Computed values

Formula & Space group & Case & Method & Result \\
\hline
Fe2PdNi & I4/mmm & (100) surface, 9.0 Å film & PBEsol & mean nearest-neighbor separation 2.513 Å; film thickness t from the outermost nuclear positions 7.363 Å; shortest interatomic contact 2.480 Å \\
intermetallic BaSr$_{2}$Mg$_{2}$In$_{2}$ & R$\bar{3}$m & (11$\bar{2}$0)-oriented surface, film thickness 7.8 Å & r²SCAN & mean nearest-neighbor separation 3.211 Å; film thickness t from the outermost nuclear positions 6.357 Å; shortest interatomic contact 2.926 Å \\
intermetallic MnCo$_{3}$ & P$\bar{6}$m2 & (11$\bar{2}$0)-oriented surface, film thickness 3.7 Å & PBEsol & mean nearest-neighbor separation 2.357 Å; film thickness t from the outermost nuclear positions 2.984 Å; shortest interatomic contact 2.306 Å \\
indium tin selenide InSn$_{3}$Se$_{4}$ & P4/mmm & (110)-oriented surface, film thickness 11.8 Å & r²SCAN & mean nearest-neighbor separation 2.743 Å; film thickness t from the outermost nuclear positions 9.084 Å; shortest interatomic contact 2.694 Å \\
CdHg2ZnS4 & I-42m & (100) surface, 14.3 Å film & HSE06 & mean nearest-neighbor separation 2.380 Å; film thickness t from the outermost nuclear positions 14.78 Å; shortest interatomic contact 2.257 Å \\
Y4Sc3 & I4/mmm & (101) surface, 6.8 Å film & PBEsol & mean nearest-neighbor separation 3.172 Å; film thickness t from the outermost nuclear positions 6.263 Å; shortest interatomic contact 3.032 Å \\
YRh3P & I4mm & (100) surface, 5.9 Å film & r²SCAN & mean nearest-neighbor separation 2.354 Å; film thickness t from the outermost nuclear positions 4.152 Å; shortest interatomic contact 2.183 Å \\
indium gallium phosphide InGa$_{4}$P$_{5}$ & R3m & (11$\bar{2}$0)-oriented surface, film thickness 7.8 Å & PBEsol & mean nearest-neighbor separation 2.351 Å; film thickness t from the outermost nuclear positions 6.840 Å; shortest interatomic contact 2.319 Å \\
NaAcPo$_{2}$ & R$\bar{3}$m & (11$\bar{2}$0)-oriented surface, film thickness 4.8 Å & HSE06 & mean nearest-neighbor separation 3.172 Å; film thickness t from the outermost nuclear positions 2.850 Å; shortest interatomic contact 3.154 Å \\
intermetallic Hf$_{5}$Zn$_{3}$ & P4/mmm & (110)-oriented surface, film thickness 9.0 Å & r²SCAN & mean nearest-neighbor separation 2.825 Å; film thickness t from the outermost nuclear positions 7.080 Å; shortest interatomic contact 2.783 Å \\
intermetallic Au$_{8}$CuIn$_{2}$ & Immm & (001)-oriented surface, film thickness 11.8 Å & r²SCAN & mean nearest-neighbor separation 2.776 Å; film thickness t from the outermost nuclear positions 10.04 Å; shortest interatomic contact 2.721 Å \\
Gd2O3 & - & (0001) film, about 12 Å thick, with Se for the outermost O & PBEsol & mean nearest-neighbor separation 2.458 Å; thickness between the outermost atoms 12.01 Å; minimum distance d$_{min}$ from a substitution site to any atom in the rest of the slab 2.698 Å \\
intermetallic MgGa$_{2}$ & P6$_{3}$/mmc & (0001)-oriented surface, film thickness 13.6 Å & r²SCAN & mean nearest-neighbor separation 2.712 Å; film thickness t from the outermost nuclear positions 13.67 Å; shortest interatomic contact 2.573 Å \\
calcium tin telluride CaSn$_{2}$Te$_{3}$ & P$\bar{3}$m1 & (11$\bar{2}$0)-oriented surface, film thickness 4.5 Å & HSE06 & mean nearest-neighbor separation 2.938 Å; film thickness t from the outermost nuclear positions 2.357 Å; shortest interatomic contact 2.906 Å \\
intermetallic Ag$_{3}$Cu$_{7}$ & P4mm & (110)-oriented surface, film thickness 7.7 Å & r²SCAN & mean nearest-neighbor separation 2.505 Å; film thickness t from the outermost nuclear positions 6.171 Å; shortest interatomic contact 2.392 Å \\
iridium bismuth phosphide IrBiP & P2$_{1}$/c & (010)-oriented surface, film thickness 9.4 Å & r²SCAN & mean nearest-neighbor separation 2.414 Å; film thickness t from the outermost nuclear positions 8.176 Å; shortest interatomic contact 2.223 Å \\
La$_{2}$OSe$_{2}$ & Cmc2$_{1}$ & (110)-oriented surface, film thickness 8.0 Å & PBEsol & mean nearest-neighbor separation 2.488 Å; film thickness t from the outermost nuclear positions 8.484 Å; shortest interatomic contact 2.155 Å \\
titanium oxide Ti$_{5}$O$_{2}$ & C2/c & (001)-oriented surface, film thickness 8.0 Å & r²SCAN & mean nearest-neighbor separation 2.037 Å; film thickness t from the outermost nuclear positions 6.627 Å; shortest interatomic contact 1.967 Å \\
intermetallic RhPt & P4/nmm & (001)-oriented surface, film thickness 7.7 Å & r²SCAN & mean nearest-neighbor separation 2.675 Å; film thickness t from the outermost nuclear positions 5.609 Å; shortest interatomic contact 2.640 Å \\
Sc5RuPd4 & P4/mmm & (110) surface, 6.9 Å film & r²SCAN & mean nearest-neighbor separation 2.736 Å; film thickness t from the outermost nuclear positions 4.642 Å; shortest interatomic contact 2.620 Å \\
intermetallic CaMgAuIn & Cmc2$_{1}$ & (010)-oriented surface, film thickness 15.6 Å & r²SCAN & mean nearest-neighbor separation 2.832 Å; film thickness t from the outermost nuclear positions 14.12 Å; shortest interatomic contact 2.712 Å \\
intermetallic ZrIr & Cmcm & (001)-oriented surface, film thickness 4.3 Å & r²SCAN & mean nearest-neighbor separation 2.607 Å; film thickness t from the outermost nuclear positions 2.426 Å; shortest interatomic contact 2.550 Å \\
Al$_{4}$GaP$_{3}$As$_{2}$ & Cm & (010)-oriented surface, film thickness 7.8 Å & HSE06 & mean nearest-neighbor separation 2.354 Å; film thickness t from the outermost nuclear positions 6.517 Å; shortest interatomic contact 2.319 Å \\
cobalt nickel indium antimonide CoNiInSb & P2$_{1}$ & (100)-oriented surface, film thickness 14.6 Å & r²SCAN & mean nearest-neighbor separation 2.538 Å; film thickness t from the outermost nuclear positions 14.11 Å; shortest interatomic contact 2.469 Å \\
ZrMn6Ge6 & P6/mmm & (10-11) surface, 7.7 Å film & PBEsol & mean nearest-neighbor separation 2.477 Å; film thickness t from the outermost nuclear positions 6.365 Å; shortest interatomic contact 2.393 Å \\
platinum aluminum germanide PtAl$_{4}$Ge & - & (101) film, ~14 Å thick, indexed on the ordered crystal's axes, outermost Al replaced by In & PBEsol & mean nearest-neighbor separation 2.562 Å; thickness between the outermost atoms 13.23 Å; minimum distance d$_{min}$ from a substitution site to any atom in the rest of the slab 2.769 Å \\
zirconium rhodium arsenide ZrRhAs & F$\bar{4}$3m & (110)-oriented surface, film thickness 8.5 Å & r²SCAN & mean nearest-neighbor separation 2.552 Å; film thickness t from the outermost nuclear positions 6.524 Å; shortest interatomic contact 2.500 Å \\
CdCl2-type CdBr$_{2}$ & - & sheet, layer count 2 & r2SCAN+D3(BJ) & mean nearest-neighbor separation 2.788 Å; thickness between the outermost atoms 9.501 Å; average spacing between neighboring layers 6.351 Å \\
NaICl$_{2}$ & P6$_{3}$/mmc & (10$\bar{1}$0)-oriented surface, film thickness 15.2 Å & HSE06 & mean nearest-neighbor separation 2.620 Å; film thickness t from the outermost nuclear positions 14.01 Å; shortest interatomic contact 2.553 Å \\
intermetallic In$_{8}$Sn$_{3}$ & C2/m & (100)-oriented surface, film thickness 10.2 Å & r²SCAN & mean nearest-neighbor separation 3.107 Å; film thickness t from the outermost nuclear positions 9.433 Å; shortest interatomic contact 3.035 Å \\
silver germanide Ag$_{8}$Ge & I4/mmm & (100)-oriented surface, film thickness 12.9 Å & r²SCAN & mean nearest-neighbor separation 2.822 Å; film thickness t from the outermost nuclear positions 11.43 Å; shortest interatomic contact 2.726 Å \\
copper antimonide Cu$_{2}$Sb$_{3}$ & R$\bar{3}$c & (10$\bar{1}$0)-oriented surface, film thickness 8.1 Å & PBEsol & mean nearest-neighbor separation 2.583 Å; film thickness t from the outermost nuclear positions 6.814 Å; shortest interatomic contact 2.552 Å \\